Computed values

crystal  system  functional  remark  electronic energy of the product complex relative to the isolated reactants [kJ/mol]
the aqueous cleavage of the Si-N bond of Si(OSi(OH)3)(OH)2-NHSiH3 (a cluster model of nitride with silica on it) by water (helped by NH3)  3 further explicit waters, etchant at 1 mol/L, associative path  ωB97M-V/SMD//B3LYP-D4  this method missed its lab check  -99.9
the aqueous cleavage of the Ga-As bond of Ga(OH)2(H2O)-AsH2 (a cluster model of GaAs) by HF  2 further explicit waters, etchant at 1 mol/L, a path on which the metal first binds the new group  ωB97M-V/SMD//B3LYP-D4  this method missed its lab check; includes the metal's uptake of water; the metal may hold too few waters  -62.0
HF2⁻-mediated Si-Si bond rupture of SiF3-SiH2PH2 in aqueous solution, a cluster model of n-type (P-doped) Si  associative attack at 1 molar etchant, with 3 more water molecules included explicitly  ωB97M-V/SMD//B3LYP-D4  this method missed its lab check  -225.2
aqueous cleavage of the Si-N bond of Si(OSi(OH)3)(OH)2-NHSiH3 (a cluster model of nitride with silica on it) by HO2⁻ (keeping its O-O bond)  associative attack at 1 molar etchant, with 3 more water molecules included explicitly  ωB97M-V/SMD//B3LYP-D4  this method missed its lab check  -108.1